With r2SCAN meta-GGA, we obtain for the (210) ScAsS surface (space group Pnma, No. 62) an ionization energy of 5.34 eV. Calculations on Be5Te3Se2 (space group C2, No. 5) (temperature: 600, bands: hse06, carriers: holes, doping: 19) with AMSET without the carriers' screening of phonons (r2SCAN's bands fitted to HSE06's, with spin-orbit coupling) yield an AMSET hole drift mobility at T = 600 K of 65 cm2/V·s, a hole mobility μh at 600 K along the second-highest-mobility axis (AMSET) of 63 cm2/V·s, a ratio of POP to total scattering rate for holes in the pristine crystal at T = 600 K of 88 %, a hole POP scattering rate at 600 K (undoped crystal) of 41.6 per ps, a μp from AMSET at 600 K and 10¹⁹ holes/cm³ of 38 cm2/V·s and an AMSET electrical conductivity at 600 K for a hole concentration of 10¹⁹ cm⁻³ of 60 S/cm. Calculations on ZnHfO3 (space group R-3c, No. 167) with PBE0 yield a net magnetic moment μ of 0.00 Bohr magnetons per atom. Calculations on Lu2Mo4O15 (space group P21/c, No. 14) with r2SCAN with the gap of HSE06, with independent particles yield an Im(ñ) of the film at 365 nm of 0.00 and a n (film, λ = 365 nm) of 2.17. Calculations on Pd3Ag4 (space group R-3m, No. 166) with r2SCAN meta-GGA yield a bulk elastic modulus of 136 GPa. With an independent-particle absorption spectrum (r2SCAN, shifted to HSE06's gap), we obtain for InAl2N3 (space group Cmc21, No. 36) (gap: HSE06, wavelength: 589, thickness: 500) a calculated energy of the absorption threshold above the fundamental gap of 0.05 eV, a refractive index at 589 nm of 2.24 and an optical birefringence at 589 nm of 0.034. With r2SCAN meta-GGA, we obtain for DyCu4In (space group F-43m, No. 216) an E_form of -0.32 eV atom⁻¹. With r2SCAN meta-GGA, we obtain for CaLaMgSbO6 (space group Pc, No. 7) a volume per atom of 12.3 Å³ per atom. Calculations on La2GaN3 (space group C2/c, No. 15) with r2SCAN meta-GGA yield a high-frequency dielectric constant ε∞ (r2SCAN) of 7.66. Calculations on the (110) Li2EuSiTe4 surface (space group I-42m, No. 121) with r2SCAN meta-GGA yield a surface energy γ of 0.33 J m⁻². With HSE06 hybrid DFT, we obtain for MgHg2O3 (space group Cmc21, No. 36) (temperature: 300) a c-axis lattice thermal conductivity at 300 K from the Boltzmann transport equation with HSE06 of 1.11 W/m-K. With r2SCAN+rVV10, we obtain for the (110) surface of AgZnInSe3 (space group C2221) a surface energy γ of 0.53 J m⁻².